compound & space group & case & method & remark & result \\
\hline
diniobium nitride & P$\bar{3}$1m & cobalt incorporated on the niobium sublattice, element-rich limits at μ$_i$ = μ$_i$(pure element) or where a vacancy formation energy reaches zero, other compounds neglected & DFT-r2SCAN & not checked against measurements & solution energy of Co under Nb-rich conditions, relative to bulk Co 2.40 eV; solution energy of Co under N-rich conditions, relative to bulk Co 0.83 eV \\
ruthenium metal & P6$_3$/mmc & titanium on a lattice site & optB86b-vdW on r²SCAN geometries & not checked against measurements & dissolution energy of Ti, referenced to bulk Ti -1.10 eV \\
palladium silicide & P$\bar{6}$2m & V_Pd–O complex, the lowest of the inequivalent Pd sites, O next to 2 Si, including the vacancy's formation, O taken from H2O with release of H2, removed Pd referred to the pure element & PBEsol on rescaled r²SCAN geometries & not checked against measurements; the whole cell distorts, so it may depend much on the cell's size & solution energy E$_{sol}$ excluding zero-point energy 3.09 eV; dissolution energy with r2SCAN zero-point correction 2.87 eV \\
TiAl3 & I4/mmm & Ta on Al's site, the lowest of the inequivalent sites & optB86b-vdW on r²SCAN geometries & not checked against measurements & heat of solution of tantalum (references: bulk Ta and bulk Al) 0.71 eV \\
amorphous hydrogenated silicon with 10 at.% hydrogen content (simulated as H$_{12}$Si$_{108}$) & - & one CH4 molecule, most stable location in one simulation box, center-to-nearest-atom distance in undisturbed glass: 2.25 Å, shortest H···H contact: 2.07 Å & rev-vdW-DF2 on r²SCAN+rVV10 geometries & not checked against measurements; a learned potential made the glass & dissolution energy (referenced to the free gas, negative if favorable) 0.07 eV \\
interstitial W in amorphous Ta$_{50}$C$_{25}$N$_{25}$ & - & optimized from starting points in the largest free-volume pockets, avg. over sites & PBEsol on r²SCAN geometries & not checked against measurements; a learned potential made the glass; the glass settled further at some sites & E$_{sol}$ (ref. bulk W) 0.31 eV \\
molybdenum interstitial in amorphous SiBCN with 8% hydrogen & - & q = +1, E$_F$ = E$_g$/2 above the VBM, average of the lowest-energy sites of all cells & PBEsol on r²SCAN geometries & not checked against measurements; the glass is a bond-switching model; the guest binds to a flaw of the glass in some cells; the glass settled further in some cells; this method may prefer other sites & E$_{sol}$ (ref. bulk Mo) 1.23 eV; solution energy relative to a free Mo atom -5.89 eV \\
Al$_3$Ni$_2$ & P$\bar{3}$m1 & hydrogen interstitial, lowest-energy site, H coordinated by 1 Ni and 1 Al, relative to gas-phase H$_2$ & DFT-r2SCAN & not checked against measurements & solution energy E$_{sol}$ excluding zero-point energy 0.37 eV; solution energy E$_{sol}$ including zero-point energy 0.43 eV \\
hafnium mononitride & Fm$\bar{3}$m & sodium interstitial & optB86b-vdW on r²SCAN geometries & not checked against measurements & dissolution energy of Na, referenced to bulk Na 9.66 eV \\
amorphous silicon oxycarbide with 9% C and no H (modelled as Si42C10O64) & - & one CH4 molecule, at one cell's lowest site, centred 3.34 Å from the nearest atom of the undisturbed glass, closest contact H to O 2.77 Å & r²SCAN+rVV10 & not checked against measurements; the glass is a bond-switching model & dissolution energy (referenced to the free gas, negative if favorable) -0.33 eV; change in zero-point energy on dissolution 0.03 eV \\
vanadium & Im$\bar{3}$m & hydrogen interstitial, most favorable position, H 4-fold coordinated by V, with respect to H in gaseous H$_2$ & PBEsol on rescaled r²SCAN geometries & run without spin, though r2SCAN would give the crystal moments & solution energy E$_{sol}$ excluding zero-point energy -0.51 eV; dissolution energy with r2SCAN zero-point correction -0.39 eV \\
nickel monoaluminide & Pm$\bar{3}$m & V_Al–F complex, F with 2 Al neighbors, one Ni vacates its site to form the antisite Ni_Al, incl. vacancy formation, μ_F from the HF/H$_2$ couple, μ_Al from pure Al & r²SCAN+rVV10 on rescaled r²SCAN geometries & not checked against measurements & solution energy E$_{sol}$ excluding zero-point energy 3.22 eV; dissolution energy with r2SCAN zero-point correction 3.15 eV \\
RuAl & Pm-3m & He trapped at a vacancy of Ru, He next to 8 Al and 6 Ru, including the vacancy's formation, He taken from He gas, removed Ru referred to the pure element & DFT-r2SCAN & not checked against measurements & solution energy E$_{sol}$ excluding zero-point energy 3.36 eV; solution energy E$_{sol}$ including zero-point energy 3.44 eV \\
interstitial Rb in a-SiN:H with 20 at.% H & - & q = +1, E$_F$ = E$_g$/2 above the VBM, average of the lowest-energy sites of all cells & DFT-r2SCAN & not checked against measurements; the glass is a bond-switching model; the guest binds to a flaw of the glass in some cells & E$_{sol}$ (ref. bulk Rb) -0.90 eV; solution energy relative to a free Rb atom -1.65 eV \\
cobalt aluminide & Pm$\bar{3}$m & V_Al–O complex, O coordinated by 1 Co and 4 Al, one Co displaced from its own site onto the Al sublattice, vacancy formation energy included, O supplied by H$_2$O with H$_2$ released, removed Al referenced to elemental Al & RPBE on rescaled r²SCAN geometries & not checked against measurements; run without spin, though r2SCAN would give the crystal moments; run without spin, though it lies lower with spin & solution energy E$_{sol}$ excluding zero-point energy 3.75 eV; dissolution energy with r2SCAN zero-point correction 3.54 eV \\
cobalt disilicide & Fm$\bar{3}$m & tantalum interstitial & RPBE on r²SCAN geometries & not checked against measurements & dissolution energy of Ta, referenced to bulk Ta 0.24 eV \\
tantalum metal & Im$\bar{3}$m & fluorine interstitial, lowest-energy site, F coordinated by 6 Ta, F from HF with H$_2$ released & RPBE on rescaled r²SCAN geometries & not checked against measurements & solution energy E$_{sol}$ excluding zero-point energy 1.70 eV; dissolution energy with r2SCAN zero-point correction 1.65 eV \\
interstitial Sc in a-SiCN:H with 39 at.% H & - & q = +2, E$_F$ = E$_g$/2 above the VBM, average of the lowest-energy sites of all cells & HSE06 on r²SCAN geometries & not checked against measurements; the glass is a bond-switching model; the glass settled further in some cells & solution energy relative to a free Sc atom -2.35 eV \\
scandium trialuminide & Pm$\bar{3}$m & nickel incorporated on the scandium sublattice, element-rich limits at μ$_i$ = μ$_i$(pure element) or where a vacancy formation energy reaches zero, other compounds neglected & PBEsol on r²SCAN geometries & not checked against measurements & solution energy of Ni under Al-rich conditions, relative to bulk Ni 0.08 eV; solution energy of Ni under Sc-rich conditions, relative to bulk Ni 1.97 eV \\
Ir & Fm-3m & Cl trapped at a vacancy, Cl next to 9 Ir, including the vacancy's formation, Cl taken from HCl with release of H2 & r²SCAN+rVV10 on rescaled r²SCAN geometries & not checked against measurements & solution energy E$_{sol}$ excluding zero-point energy 5.25 eV; dissolution energy with r2SCAN zero-point correction 5.24 eV \\
PtAl2 & Fm-3m & Cl trapped at a vacancy of Al, Cl next to 4 Pt and 6 Al, including the vacancy's formation, Cl taken from HCl with release of H2, removed Al referred to the pure element & RPBE on rescaled r²SCAN geometries & not checked against measurements & solution energy E$_{sol}$ excluding zero-point energy 3.17 eV; dissolution energy with r2SCAN zero-point correction 3.15 eV \\
an extra Mo atom in amorphous Nb2O5 & - & charge 0, mean over cells' lowest sites & DD-PBE0 on r²SCAN geometries & not checked against measurements; a learned potential made the glass & solution energy relative to a free Mo atom -4.41 eV \\
interstitial Ru in amorphous TiO$_2$ & - & q = +4, E$_F$ = E$_g$/2 above the VBM, average of the lowest-energy sites of all cells & r²SCAN+rVV10 on r²SCAN geometries & not checked against measurements; a learned potential made the glass & E$_{sol}$ (ref. bulk Ru) -0.73 eV; solution energy relative to a free Ru atom -7.40 eV \\
a-Ga$_2$O$_3$ & - & one He atom, at the minimum-energy site of one simulation cell, centre 2.44 Å from the closest atom of the guest-free glass, closest contact He···Ga = 2.46 Å & r²SCAN+rVV10 & not checked against measurements; a learned potential made the glass & dissolution energy (referenced to the free gas, negative if favorable) 0.22 eV; change in zero-point energy on dissolution 0.06 eV \\
interstitial Cu in amorphous HfAl$_2$O$_5$ & - & q = -1, E$_F$ = E$_g$/2 above the VBM, average of the lowest-energy sites of all cells & DFT-r2SCAN & not checked against measurements; a learned potential made the glass; the glass settled further in some cells & E$_{sol}$ (ref. bulk Cu) 3.23 eV; solution energy relative to a free Cu atom -0.67 eV \\
WSi2 & I4/mmm & In on W's site, rich limits set by the pure elements or spontaneous vacancies, ignoring other compounds & RPBE on r²SCAN geometries & not checked against measurements; may not be converged with the cell's size & solution energy of In under W-rich conditions, relative to bulk In 5.22 eV; solution energy of In under Si-rich conditions, relative to bulk In 4.31 eV \\
a-Al$_2$SiO$_5$ & - & one H2 molecule, at the minimum-energy site of one simulation cell, centre 2.48 Å from the closest atom of the guest-free glass, closest contact H···O = 2.30 Å & rev-vdW-DF2 on r²SCAN+rVV10 geometries & not checked against measurements; a learned potential made the glass; bonds of the glass change; counted from a lower form of the glass & dissolution energy (referenced to the free gas, negative if favorable) 0.05 eV \\
Ta$_4$N$_5$ & I4/m & silicon incorporated on the tantalum sublattice, element-rich limits at μ$_i$ = μ$_i$(pure element) or where a vacancy formation energy reaches zero, other compounds neglected & RPBE on r²SCAN geometries & not checked against measurements & solution energy of Si under Ta-rich conditions, relative to bulk Si 2.63 eV; solution energy of Si under N-rich conditions, relative to bulk Si 0.86 eV \\
one extra Ru atom in a BPSG network with three B and two P to every 14 Si & - & q = +2, E$_F$ = E$_g$/2 above the VBM, average of the lowest-energy sites of all cells & DFT-r2SCAN & not checked against measurements; the glass is a bond-switching model & E$_{sol}$ (ref. bulk Ru) 5.32 eV; solution energy relative to a free Ru atom -0.95 eV \\
a-TiO$_2$ & - & one He atom, at the minimum-energy site of one simulation cell, centre 2.58 Å from the closest atom of the guest-free glass, closest contact He···O = 2.62 Å & r²SCAN on r²SCAN+rVV10 geometries & not checked against measurements; a learned potential made the glass & dissolution energy (referenced to the free gas, negative if favorable) 0.08 eV \\
an extra In atom in porous organosilicate glass (SiCOH) with two methyl groups to three Si & - & charge 0, mean over cells' lowest sites & r²SCAN+rVV10 on r²SCAN geometries & not checked against measurements; the glass is a bond-switching model & E$_{sol}$ (ref. bulk In) 2.00 eV; solution energy relative to a free In atom -0.64 eV \\
amorphous organosilicate dielectric (SiCOH) with a CH$_2$ bridge fraction of 0.25 (model composition Si$_{32}$C$_{16}$O$_{48}$H$_{32}$) & - & one N2 molecule, at the minimum-energy site of one simulation cell, centre 2.7 Å from the closest atom of the guest-free glass, closest contact N···H = 2.58 Å & PBE0-D3(BJ) on r²SCAN+rVV10 geometries & not checked against measurements; the glass is a bond-switching model & dissolution energy (referenced to the free gas, negative if favorable) -0.28 eV \\